When PSe (space group C2/m) is calculated with r2SCAN+rVV10, the electron effective mass m* is 0.30 m₀. We ran DFT-r2SCAN on K2Pa2O5F2 (space group I4/mmm) and found that its electron effective mass m* is 13.00 m₀. When SrLaSbTe (space group R3m) is calculated with r2SCAN+rVV10, the electron effective mass m* is 0.33 m₀. When rhombohedral SmOF is calculated with DFT-r2SCAN, the electron effective mass m* is 1.20 m₀.